Computed values

formula	symmetry	theory	density of states at the Fermi energy [per eV per atom]
orthorhombic Ca2 Fe1 O4	Pbam	r2SCAN+U	0.029
monoclinic Fe2 Hf4 Sn5	P2/m	r2SCAN	0.40